Computed values

α-quartz SiO2 (P3221), N on O's site next to interstitial F, charge -1, spin 1/2, about C1 symmetry, nucleus: O with 2 Si at 1.59 to 1.72 Å, 2.5 Å from the atom with the most spin | hybrid DFT (HSE06) | p-projected spin magnetization within the atom's PAW sphere: 0.016 electrons